DFT results

mTASK gives a sheet of HfTiSe4 a CBM depth below vacuum of 4.97 eV. r²SCAN+SOC predicts that tellurium-site iodine (site 1 of 2) in NbMo3Se6Te2 (P3m1) (site fraction 1/8) has a mean density of states in a window of roughly ±0.4 eV centred on EF of 0.333 states/eV per atom. SevenNet-0 (machine-learned potential) gives a neutral tellurium-on-palladium antisite defect (site 3 of 5) in CrPd14Te (P4/mmm) (32 atoms per supercell, pure elements as reference) a formation energy of -0.85 eV. HSEsol gives a sheet of Hf2TaS5Te (Cm) (1 layer) (remark: doubtful) a vacuum work function of 4.89 eV. r2SCAN predicts that selenium-site phosphorus (site 1 of 2) in LaIr4Se8 (R-3m) (site fraction 1/16) has a lattice constant a of 7.579 Å, a c of 18.68 Å, a mean dopant-site bond length (CN = 3) of 2.281 Å and a change in average atomic volume of 0.356 %. CAM-B3LYP gives BaSnTi2O6 (P4mm) (remark: doubtful: it relaxed to a cell whose proportions differ from the given one's by over 8%) a computed maximum bandgap in the neighbourhood of the Fermi energy of 5.201 eV and a computed HOMO-LUMO gap of 5.201 eV. HSE06 gives a neutral tin-on-germanium antisite defect (site 1 of 5) in SnGe11 (P31m) (36-atom supercell, Ge-rich conditions) (remark: doubtful: it includes the strain energy of another functional's geometry) a formation energy of -0.21 eV. vdW-DF-cx predicts that V5B2P (I4/mcm) has a mean density of states in a window of roughly ±0.4 eV centred on EF of 0.365 states/eV per atom. r2SCAN gives Ti4IrRh (P4/mmm) a lattice constant a of 3.055 Å and a c of 9.788 Å. r2SCAN gives vanadium dioxide(100) surface (P-1) (thickness t = 4.6 Å) a CBM depth below vacuum of 4.53 eV. PET-MAD-S 1.6 (machine-learned potential) gives ordered GaAs0.4Sb0.6 (I-4m2) a cell volume per atom of 26.4 A^3/atom. r2SCAN predicts that silver-site zinc in trigonal silver fulminate (AgNCO) (site fraction 1/6) has a substitution energy of 0.56 eV. HSE06 predicts that Zr2Pt2GaSb (I-42d) (remark: doubtful: it includes the strain energy of another functional's geometry) has a ΔEf of -1.23 eV atom⁻¹. HSEsol+SOC gives BaO3(010) surface (Aea2) (thickness t = 3.6 Å) an ionization potential of 5.15 eV. PBEsol predicts that Hf4In2BN (P-3m1) (remark: without LO-TO splitting) has a highest Γ-point phonon frequency of 598 1/cm. r2SCAN gives YbH2O2Cl(010) surface (P21/m) (thickness t = 3.5 Å) a z_max − z_min of the slab's atomic positions of 3.963 Å and a minimum interatomic distance of 0.960 Å. HSE06 gives lanthanum-site tantalum (3-fold site) in LaB2C (R-3m) (site fraction 1/6) a substitution energy of 1.82 eV. HSE06 gives LiNi2P2 (I4/mmm) a mean density of states in a window of roughly ±0.4 eV centred on EF of 0.363 states/eV per atom. PBEsol gives BaAl2Si2(101) surface (I4/mmm) (thickness t = 4.0 Å) an average nearest-neighbour interatomic distance of 2.658 Å, a z_max − z_min of the slab's atomic positions of 2.846 Å and a minimum interatomic distance of 2.508 Å. MACE-MPA-0 (machine-learned potential) gives MgAuP (P3m1) a lowest optical-branch frequency at the BZ center (negative for an imaginary mode) of 46.77 1/cm. HSE06 predicts that CaLaSe2 (P4/mmm) has a mean density of states in a window of roughly ±0.4 eV centred on EF of 0.274 states/eV per atom, a VRH shear modulus G of 36.10 GPa, a Hill-averaged Young's modulus of 90.93 GPa, an elastic stiffness coefficient c11 of 108.4 GPa, an elastic stiffness coefficient c12 of 64.27 GPa and an elastic stiffness coefficient c13 of 18.89 GPa. PET-OMat-S (machine-learned potential) gives a neutral Al vacancy in YAlCO (R-3m) (32-atom cell, from the pure elements) a formation energy of 5.49 eV. BLYP gives YLuNi2In4 (Amm2) a ΔEf of -0.31 eV atom⁻¹. SevenNet-l3i5 (machine-learned potential) predicts that Ca3Ir4Sn4 (I-43m) has an incompressibility of 95 GPa.